Relaxed structures from a DFT study of Ti substituting for Ru at the coincidence interface of RuAl(110) with O-terminated α-quartz SiO2(0001)

They can include metastable forms and reference structures, such as a clean host or a free molecule. Learned potentials proposed many of the starting structures, and made any amorphous part.

A slab (Al66O72Ru65Si30Ti, net moment 2.6 μB), relaxed in r2SCAN with the first 38 atoms held:
234
Lattice="0 8.4365 0 -14.9137 0 0 0 0 36.77" pbc="T T F"
Si -7.204 1.386 15.148
Si -12.244 1.448 15.185
Si -4.684 5.603 15.159
Si -9.737 5.685 15.162
Si -14.626 5.866 15.25
Si -2.287 1.564 15.309
O -5.94 1.934 15.997
O -3.353 5.96 16.013
O -13.342 0.714 16.137
O -10.944 1.733 16.104
O -10.786 4.905 16.141
O -5.75 5.009 16.231
O -13.321 6.007 16.181
O -8.534 6.11 16.173
O -8.107 0.61 16.287
O -1.005 1.626 16.315
O -3.445 1.168 16.419
O -0.766 5.387 16.441
Al -2.356 5.418 17.439
Al -5.171 1.172 17.478
Al -14.395 1.254 17.497
Ru -10.044 3.383 17.598
Ru -6.549 3.363 17.613
Al -11.093 0.989 17.743
Al -8.234 5.227 17.739
Al -11.251 5.661 17.727
Ru -9.485 7.542 17.656
Ru -12.856 7.611 17.681
Ru -3.693 7.573 17.708
Al -8.305 1.555 17.815
Ru -0.801 3.388 17.809
Al -14.129 5.356 17.78
Ru -6.838 7.683 17.772
Al -2.236 1.227 17.909
Ru -3.743 3.349 17.896
Al -5.337 5.646 17.859
Ru -0.823 7.485 17.901
Ru -12.723 3.238 17.984
O -13.851 2.838 6.516
O -3.94 2.79 6.52
O -1.364 6.989 6.505
O -8.907 2.719 6.586
O -11.407 6.955 6.597
O -6.419 6.984 6.592
O -14.807 1.983 7.496
O -4.861 2.013 7.595
O -12.311 6.102 7.625
O -2.321 6.217 7.551
O -9.784 1.904 7.669
O -7.321 6.193 7.673
Si -13.894 3.189 8.094
Si -8.885 3.176 8.137
Si -3.903 3.239 8.072
Si -6.386 7.439 8.143
Si -1.371 7.437 8.057
Si -11.424 7.354 8.165
O -2.025 0.365 8.55
O -9.602 4.502 8.648
O -4.53 4.609 8.582
O -12.162 0.229 8.693
O -7.048 0.356 8.652
O -14.597 4.505 8.655
O -2.67 2.876 9.045
O -12.681 2.799 9.082
O -7.62 2.885 9.1
O -10.179 7.028 9.141
O -5.139 7.108 9.112
O -0.158 7.074 9.058
Si -2.125 1.498 9.686
Si -14.579 5.692 9.74
Si -4.608 5.717 9.746
Si -12.165 1.428 9.769
Si -7.102 1.506 9.776
Si -9.632 5.644 9.783
O -10.678 1.659 10.346
O -13.098 5.896 10.349
O -5.651 1.749 10.45
O -0.685 1.806 10.356
O -8.163 5.869 10.413
O -3.164 5.987 10.425
O -3.145 0.979 10.832
O -8.156 1.052 10.916
O -5.642 5.191 10.875
O -13.167 1.052 10.992
O -10.643 5.183 10.966
O -0.664 5.326 10.96
Si -4.581 1.187 11.531
Si -9.639 1.252 11.516
Si -7.1 5.387 11.538
Si -14.644 1.339 11.578
Si -12.116 5.462 11.561
Si -2.138 5.508 11.582
O -5.073 8.215 12.143
O -0.334 0.001 12.245
O -7.546 3.987 12.212
O -2.606 4.081 12.176
O -10.071 8.3 12.213
O -12.645 4.135 12.306
O -9.653 2.457 12.591
O -12.093 6.668 12.631
O -4.42 2.253 12.74
O -14.619 2.487 12.718
O -7.029 6.535 12.671
O -2.111 6.602 12.781
Si -8.616 3.459 13.312
Si -3.534 3.455 13.337
Si -6.039 7.633 13.307
Si -11.106 7.739 13.321
Si -13.642 3.555 13.438
Si -1.216 7.783 13.425
O -6.902 0.408 13.913
O -11.974 0.524 13.895
O -4.506 4.581 13.928
O -9.375 4.741 13.912
O -14.522 4.74 14.098
O -2.161 0.431 14.164
O -7.92 2.687 14.529
O -5.181 6.995 14.503
O -10.321 7.054 14.541
O -12.827 2.853 14.633
O -2.597 2.951 14.567
O -0.221 7.22 14.566
Ru -12.733 1.353 19.648
Ru -6.719 1.249 19.701
Ru -3.725 5.443 19.715
Ru -9.724 5.492 19.737
Ru -0.83 5.544 19.744
Ru -0.733 1.233 19.796
Ru -9.74 1.26 19.776
Ru -3.822 1.292 19.784
Al -8.244 3.376 19.76
Al -5.325 3.402 19.849
Ru -12.7 5.443 19.76
Ru -6.782 5.498 19.777
Al -11.22 7.583 19.753
Al -5.239 7.585 19.799
Al -14.319 3.424 19.929
Al -11.105 3.403 19.909
Al -2.23 3.353 19.895
Al -14.138 7.594 19.855
Al -8.261 7.599 19.858
Al -2.345 7.638 19.883
Al -8.213 1.25 21.874
Al -14.185 1.267 21.919
Al -11.241 1.276 21.887
Al -5.291 1.277 21.911
Al -2.282 1.257 21.899
Ru -12.711 3.382 21.921
Ru -9.698 3.365 21.936
Ru -6.778 3.383 21.895
Ru -3.776 3.369 21.922
Al -14.218 5.49 21.898
Al -11.205 5.481 21.896
Al -8.257 5.503 21.902
Al -5.247 5.475 21.874
Al -2.29 5.493 21.919
Ru -12.695 7.592 21.896
Ru -9.748 7.603 21.909
Ru -6.736 7.588 21.918
Ru -3.796 7.596 21.922
Ru -0.776 7.594 21.917
Ru -0.798 3.374 21.973
Ru -12.713 1.254 24.025
Ru -9.73 1.285 24.012
Ru -6.757 1.266 24.024
Ru -3.776 1.269 24.013
Ru -0.788 1.257 24.023
Al -14.174 3.373 24.038
Al -11.238 3.374 24.022
Al -8.211 3.378 24.043
Al -5.294 3.372 24.005
Al -2.289 3.376 24.046
Ru -12.718 5.493 24.017
Ru -9.733 5.463 24.027
Ru -6.744 5.485 24.012
Ru -3.784 5.483 24.017
Ru -0.784 5.494 24.024
Al -14.207 7.593 24.031
Al -11.224 7.592 24.022
Al -8.249 7.591 24.01
Al -2.286 7.592 24.011
Al -5.259 7.596 24.051
Al -11.228 1.242 26.069
Al -8.231 1.246 26.091
Al -14.218 1.285 26.111
Al -5.259 1.256 26.13
Al -2.283 1.267 26.109
Ru -3.831 3.376 26.098
Ru -0.75 3.377 26.128
Al -14.213 5.466 26.112
Al -11.239 5.509 26.07
Al -8.221 5.505 26.088
Al -5.263 5.496 26.133
Al -2.284 5.484 26.109
Ru -3.735 7.593 26.143
Ru -12.617 3.374 26.227
Ru -9.697 3.377 26.222
Ru -6.814 3.375 26.215
Ru -12.787 7.596 26.213
Ru -9.755 7.592 26.155
Ru -6.752 7.595 26.152
Ru -0.776 7.593 26.185
Al -2.321 3.374 27.994
Ru -9.766 1.205 28.16
Ru -12.689 1.285 28.184
Al -14.239 3.375 28.236
Al -5.25 3.375 28.192
Ru -12.69 5.466 28.185
Ru -9.767 5.544 28.157
Al -8.187 7.593 28.225
Al -5.236 7.593 28.162
Ru -6.767 1.288 28.268
Ru -3.736 1.264 28.335
Ru -0.816 1.283 28.299
Ru -6.766 5.462 28.27
Ru -3.735 5.485 28.335
Ru -0.816 5.467 28.301
Ti -11.34 7.594 28.344
Al -2.257 7.594 28.262
Ru -8.408 3.374 28.428
Ru -14.275 7.592 28.404
Ru -11.023 3.376 28.453
Al -5.277 1.261 30.144
Al -5.274 5.485 30.144
Al -14.12 1.158 30.174
Al -8.329 1.333 30.18
Al -2.241 1.987 30.243
Al -2.241 4.76 30.244
Al -8.331 5.419 30.177
Al -14.121 5.587 30.176
Ru -9.71 7.594 30.243
Al -11.205 1.33 30.293
Ru -12.768 3.375 30.28
Al -11.207 5.421 30.292

A slab (Al66O72Ru65Si30Ti, net moment 5 μB), relaxed in r2SCAN with the first 38 atoms held:
234
Lattice="0 8.4365 0 -14.9137 0 0 0 0 36.77" pbc="T T F"
Si -7.204 1.386 15.148
Si -12.244 1.448 15.185
Si -4.684 5.603 15.159
Si -9.737 5.685 15.162
Si -14.626 5.866 15.25
Si -2.287 1.564 15.309
O -5.94 1.934 15.997
O -3.353 5.96 16.013
O -13.342 0.714 16.137
O -10.944 1.733 16.104
O -10.786 4.905 16.141
O -5.75 5.009 16.231
O -13.321 6.007 16.181
O -8.534 6.11 16.173
O -8.107 0.61 16.287
O -1.005 1.626 16.315
O -3.445 1.168 16.419
O -0.766 5.387 16.441
Al -2.356 5.418 17.439
Al -5.171 1.172 17.478
Al -14.395 1.254 17.497
Ru -10.044 3.383 17.598
Ru -6.549 3.363 17.613
Al -11.093 0.989 17.743
Al -8.234 5.227 17.739
Al -11.251 5.661 17.727
Ru -9.485 7.542 17.656
Ru -12.856 7.611 17.681
Ru -3.693 7.573 17.708
Al -8.305 1.555 17.815
Ru -0.801 3.388 17.809
Al -14.129 5.356 17.78
Ru -6.838 7.683 17.772
Al -2.236 1.227 17.909
Ru -3.743 3.349 17.896
Al -5.337 5.646 17.859
Ru -0.823 7.485 17.901
Ru -12.723 3.238 17.984
O -13.853 2.837 6.516
O -3.942 2.789 6.52
O -1.364 6.989 6.504
O -8.907 2.719 6.585
O -11.408 6.955 6.597
O -6.419 6.984 6.592
O -14.808 1.982 7.497
O -4.862 2.013 7.595
O -12.311 6.101 7.625
O -2.321 6.216 7.551
O -9.785 1.904 7.669
O -7.32 6.193 7.673
Si -13.895 3.188 8.094
Si -8.885 3.175 8.136
Si -3.904 3.239 8.072
Si -6.386 7.439 8.143
Si -1.371 7.437 8.057
Si -11.424 7.354 8.165
O -2.025 0.364 8.55
O -9.602 4.502 8.648
O -4.53 4.608 8.582
O -12.161 0.229 8.693
O -7.048 0.355 8.652
O -14.598 4.504 8.655
O -2.671 2.876 9.044
O -12.681 2.799 9.082
O -7.619 2.884 9.099
O -10.178 7.028 9.14
O -5.138 7.107 9.112
O -0.158 7.073 9.057
Si -2.125 1.498 9.686
Si -14.579 5.691 9.74
Si -4.608 5.716 9.746
Si -12.166 1.428 9.768
Si -7.102 1.506 9.776
Si -9.632 5.644 9.783
O -10.678 1.66 10.346
O -13.098 5.895 10.349
O -5.651 1.749 10.45
O -0.686 1.807 10.356
O -8.163 5.87 10.413
O -3.164 5.987 10.425
O -3.145 0.979 10.832
O -8.156 1.053 10.916
O -5.642 5.191 10.875
O -13.168 1.052 10.991
O -10.643 5.183 10.965
O -0.664 5.325 10.961
Si -4.582 1.188 11.531
Si -9.639 1.252 11.516
Si -7.1 5.386 11.538
Si -14.644 1.339 11.578
Si -12.115 5.461 11.561
Si -2.138 5.507 11.582
O -5.074 8.215 12.142
O -0.335 0.001 12.245
O -7.546 3.987 12.211
O -2.607 4.08 12.176
O -10.072 8.3 12.213
O -12.645 4.135 12.307
O -9.653 2.457 12.591
O -12.093 6.668 12.631
O -4.42 2.253 12.74
O -14.618 2.487 12.718
O -7.029 6.534 12.672
O -2.111 6.602 12.781
Si -8.616 3.459 13.312
Si -3.534 3.455 13.337
Si -6.039 7.633 13.307
Si -11.106 7.739 13.32
Si -13.642 3.555 13.438
Si -1.216 7.783 13.425
O -6.903 0.408 13.913
O -11.974 0.524 13.895
O -4.506 4.581 13.928
O -9.375 4.741 13.912
O -14.522 4.741 14.098
O -2.161 0.431 14.164
O -7.919 2.687 14.529
O -5.181 6.995 14.503
O -10.321 7.053 14.541
O -12.828 2.853 14.633
O -2.597 2.951 14.567
O -0.221 7.22 14.565
Ru -6.72 1.247 19.701
Ru -12.731 1.352 19.651
Ru -3.725 5.443 19.713
Ru -9.726 5.492 19.738
Ru -0.83 5.542 19.742
Ru -0.731 1.232 19.795
Ru -9.741 1.259 19.777
Ru -3.825 1.29 19.784
Al -8.246 3.376 19.763
Al -5.329 3.402 19.847
Ru -12.698 5.442 19.761
Ru -6.783 5.499 19.777
Al -11.221 7.583 19.752
Al -5.241 7.584 19.804
Al -14.316 3.422 19.93
Al -11.105 3.402 19.912
Al -2.228 3.351 19.889
Al -14.137 7.593 19.855
Al -8.26 7.598 19.855
Al -2.346 7.638 19.88
Al -14.179 1.266 21.918
Al -11.24 1.276 21.894
Al -8.215 1.254 21.876
Al -5.296 1.273 21.912
Al -2.283 1.257 21.893
Ru -12.709 3.38 21.928
Ru -9.703 3.364 21.944
Ru -6.779 3.382 21.897
Ru -3.774 3.368 21.91
Al -14.212 5.489 21.897
Al -11.205 5.478 21.903
Al -8.259 5.497 21.904
Al -5.252 5.476 21.874
Al -2.29 5.491 21.912
Ru -12.691 7.591 21.895
Ru -9.746 7.602 21.905
Ru -6.747 7.587 21.921
Ru -3.792 7.594 21.923
Ru -0.779 7.593 21.913
Ru -0.796 3.373 21.968
Ru -12.709 1.247 24.038
Ru -9.726 1.266 24.02
Ru -6.766 1.262 24.029
Ru -3.774 1.261 24.006
Ru -0.788 1.26 24.009
Al -14.171 3.372 24.031
Al -11.232 3.374 24.035
Al -8.222 3.377 24.034
Al -5.28 3.37 23.98
Al -2.295 3.374 24.032
Ru -12.715 5.498 24.03
Ru -9.729 5.481 24.034
Ru -6.75 5.488 24.016
Ru -3.783 5.488 24.009
Ru -0.785 5.487 24.01
Al -14.217 7.592 24.021
Al -11.216 7.591 24.023
Al -8.263 7.59 24.037
Al -5.265 7.596 24.045
Al -2.272 7.59 24.022
Al -8.256 1.246 26.121
Al -5.246 1.244 26.125
Al -14.237 1.283 26.096
Al -11.202 1.266 26.095
Al -2.274 1.257 26.098
Ru -3.818 3.374 26.085
Ru -0.76 3.375 26.109
Al -14.232 5.465 26.096
Al -11.213 5.481 26.094
Al -8.246 5.501 26.116
Al -5.251 5.503 26.127
Al -2.275 5.491 26.098
Ru -6.764 7.593 26.143
Ru -3.737 7.592 26.135
Ru -9.706 3.375 26.181
Ru -6.755 3.372 26.153
Ru -12.781 7.593 26.212
Ru -9.833 7.589 26.237
Ru -0.742 7.591 26.202
Ru -12.65 3.372 26.253
Al -2.307 3.373 27.985
Ru -12.722 1.317 28.152
Al -14.336 3.373 28.249
Ti -8.191 3.375 28.221
Al -5.209 3.373 28.183
Ru -12.724 5.43 28.153
Al -8.253 7.592 28.177
Al -5.227 7.593 28.159
Ru -9.742 1.271 28.261
Ru -6.752 1.259 28.292
Ru -3.729 1.263 28.318
Ru -0.817 1.255 28.281
Ru -9.742 5.476 28.258
Ru -6.751 5.488 28.292
Ru -3.73 5.484 28.317
Ru -0.816 5.492 28.283
Al -2.248 7.591 28.257
Ru -11.091 3.375 28.436
Ru -14.104 7.592 28.44
Ru -11.485 7.59 28.447
Al -5.238 1.255 30.147
Al -5.238 5.489 30.148
Al -14.161 1.18 30.17
Al -2.234 1.977 30.228
Al -2.235 4.769 30.227
Al -14.16 5.564 30.172
Al -8.155 0.836 30.262
Al -11.267 1.328 30.29
Ru -12.831 3.372 30.261
Al -11.267 5.418 30.289
Al -8.156 5.91 30.261
Ru -9.886 7.591 30.332

A slab (Al66O72Ru65Si30Ti, net moment 2.9 μB), relaxed in r2SCAN with the first 38 atoms held:
234
Lattice="0 8.4365 0 -14.9137 0 0 0 0 36.77" pbc="T T F"
Si -7.204 1.386 15.148
Si -12.244 1.448 15.185
Si -4.684 5.603 15.159
Si -9.737 5.685 15.162
Si -14.626 5.866 15.25
Si -2.287 1.564 15.309
O -5.94 1.934 15.997
O -3.353 5.96 16.013
O -13.342 0.714 16.137
O -10.944 1.733 16.104
O -10.786 4.905 16.141
O -5.75 5.009 16.231
O -13.321 6.007 16.181
O -8.534 6.11 16.173
O -8.107 0.61 16.287
O -1.005 1.626 16.315
O -3.445 1.168 16.419
O -0.766 5.387 16.441
Al -2.356 5.418 17.439
Al -5.171 1.172 17.478
Al -14.395 1.254 17.497
Ru -10.044 3.383 17.598
Ru -6.549 3.363 17.613
Al -11.093 0.989 17.743
Al -8.234 5.227 17.739
Al -11.251 5.661 17.727
Ru -9.485 7.542 17.656
Ru -12.856 7.611 17.681
Ru -3.693 7.573 17.708
Al -8.305 1.555 17.815
Ru -0.801 3.388 17.809
Al -14.129 5.356 17.78
Ru -6.838 7.683 17.772
Al -2.236 1.227 17.909
Ru -3.743 3.349 17.896
Al -5.337 5.646 17.859
Ru -0.823 7.485 17.901
Ru -12.723 3.238 17.984
O -13.852 2.836 6.517
O -3.942 2.789 6.521
O -1.366 6.988 6.506
O -8.908 2.719 6.586
O -11.408 6.954 6.598
O -6.419 6.984 6.592
O -14.809 1.982 7.497
O -4.862 2.013 7.597
O -12.312 6.101 7.626
O -2.323 6.217 7.552
O -9.785 1.904 7.669
O -7.321 6.194 7.673
Si -13.895 3.189 8.094
Si -8.886 3.176 8.137
Si -3.904 3.239 8.073
Si -6.386 7.439 8.143
Si -1.372 7.437 8.058
Si -11.425 7.354 8.166
O -2.025 0.366 8.55
O -9.603 4.503 8.648
O -4.53 4.609 8.583
O -12.162 0.229 8.694
O -7.048 0.357 8.651
O -14.598 4.506 8.654
O -2.671 2.877 9.045
O -12.683 2.799 9.083
O -7.62 2.885 9.1
O -10.18 7.028 9.142
O -5.139 7.108 9.113
O -0.16 7.074 9.059
Si -2.126 1.498 9.687
Si -14.58 5.692 9.74
Si -4.608 5.717 9.747
Si -12.166 1.428 9.769
Si -7.103 1.506 9.776
Si -9.633 5.644 9.784
O -10.679 1.66 10.346
O -13.099 5.896 10.349
O -0.686 1.807 10.356
O -8.164 5.869 10.414
O -3.164 5.987 10.425
O -5.652 1.749 10.45
O -3.145 0.979 10.832
O -8.157 1.052 10.916
O -5.643 5.191 10.875
O -13.168 1.052 10.992
O -10.644 5.182 10.966
O -0.664 5.324 10.961
Si -4.582 1.187 11.531
Si -9.64 1.252 11.515
Si -7.101 5.386 11.538
Si -14.645 1.338 11.579
Si -12.117 5.461 11.561
Si -2.139 5.507 11.582
O -5.074 8.214 12.142
O -0.336 0 12.244
O -7.547 3.987 12.211
O -2.607 4.08 12.176
O -10.073 8.299 12.212
O -12.646 4.135 12.306
O -9.653 2.456 12.591
O -12.094 6.667 12.632
O -4.421 2.252 12.741
O -14.619 2.486 12.719
O -7.03 6.534 12.672
O -2.111 6.601 12.782
Si -8.617 3.459 13.312
Si -3.535 3.455 13.337
Si -6.039 7.633 13.307
Si -11.106 7.738 13.32
Si -13.642 3.555 13.438
Si -1.217 7.782 13.425
O -6.902 0.408 13.913
O -11.974 0.524 13.895
O -4.506 4.581 13.928
O -9.375 4.741 13.912
O -14.522 4.74 14.098
O -2.161 0.431 14.164
O -7.92 2.687 14.529
O -5.181 6.995 14.503
O -10.321 7.053 14.541
O -12.827 2.853 14.633
O -2.597 2.951 14.567
O -0.221 7.22 14.565
Ru -12.731 1.352 19.649
Ru -6.721 1.248 19.701
Ru -3.724 5.442 19.713
Ru -9.725 5.491 19.739
Ru -0.831 5.544 19.742
Ru -0.732 1.232 19.794
Ru -9.742 1.259 19.778
Ru -3.822 1.292 19.784
Al -8.244 3.375 19.76
Al -5.328 3.401 19.847
Ru -12.698 5.442 19.761
Ru -6.784 5.498 19.776
Al -11.22 7.582 19.753
Al -5.242 7.584 19.799
Al -14.318 3.423 19.925
Al -11.105 3.402 19.911
Al -2.228 3.351 19.894
Al -14.136 7.593 19.858
Al -8.262 7.598 19.858
Al -2.345 7.638 19.881
Al -8.218 1.249 21.878
Al -14.181 1.261 21.917
Al -11.241 1.278 21.896
Al -5.293 1.276 21.907
Al -2.277 1.257 21.898
Ru -12.713 3.38 21.92
Ru -9.697 3.365 21.939
Ru -6.779 3.383 21.896
Ru -3.777 3.368 21.915
Al -14.214 5.494 21.896
Al -11.206 5.476 21.904
Al -8.262 5.503 21.906
Al -5.248 5.475 21.87
Al -2.286 5.491 21.917
Ru -12.687 7.591 21.899
Ru -9.749 7.602 21.913
Ru -6.742 7.587 21.921
Ru -3.796 7.595 21.917
Ru -0.779 7.592 21.915
Ru -0.792 3.373 21.968
Ru -12.717 1.257 24.036
Ru -9.733 1.275 24.026
Ru -6.757 1.267 24.018
Ru -3.772 1.265 24.005
Ru -0.779 1.264 24.021
Al -14.166 3.373 24.037
Al -11.236 3.374 24.019
Al -8.217 3.377 24.039
Al -5.288 3.371 24.001
Al -2.292 3.375 24.033
Ru -12.723 5.489 24.029
Ru -9.736 5.472 24.039
Ru -6.743 5.483 24.005
Ru -3.782 5.485 24.009
Ru -0.776 5.484 24.021
Al -14.209 7.592 24.013
Al -11.223 7.592 24.037
Al -8.256 7.59 24.028
Al -5.261 7.597 24.042
Al -2.281 7.59 24.002
Al -8.226 1.236 26.086
Al -14.211 1.274 26.137
Al -11.244 1.263 26.096
Al -5.258 1.258 26.116
Al -2.283 1.269 26.106
Ru -3.818 3.375 26.09
Ru -0.751 3.375 26.105
Al -14.207 5.475 26.137
Al -11.254 5.486 26.096
Al -8.216 5.513 26.081
Al -5.262 5.491 26.12
Al -2.283 5.48 26.106
Ru -6.748 7.593 26.145
Ru -3.739 7.592 26.128
Ru -12.623 3.374 26.24
Ru -9.68 3.376 26.201
Ru -6.809 3.374 26.2
Ru -12.75 7.594 26.187
Ru -9.805 7.591 26.241
Ru -0.786 7.592 26.157
Al -2.295 3.373 27.995
Ru -9.728 5.54 28.146
Ru -9.73 1.206 28.15
Al -14.218 3.373 28.171
Al -5.254 3.374 28.17
Ti -14.299 7.591 28.241
Al -8.133 7.592 28.229
Al -5.223 7.593 28.161
Ru -12.708 1.256 28.26
Ru -6.751 1.286 28.258
Ru -3.746 1.272 28.304
Ru -0.823 1.276 28.337
Ru -12.71 5.491 28.262
Ru -6.751 5.463 28.261
Ru -3.745 5.475 28.304
Ru -0.824 5.471 28.336
Al -2.302 7.592 28.262
Ru -10.981 3.376 28.436
Ru -8.384 3.372 28.425
Ru -11.37 7.59 28.441
Al -5.257 1.294 30.141
Al -5.256 5.452 30.141
Al -8.305 1.401 30.183
Al -14.291 1.697 30.249
Al -2.32 1.965 30.249
Al -2.321 4.78 30.248
Al -14.294 5.047 30.249
Al -8.308 5.344 30.181
Ru -9.591 7.592 30.249
Al -11.175 1.193 30.288
Ru -12.548 3.373 30.337
Al -11.174 5.553 30.288
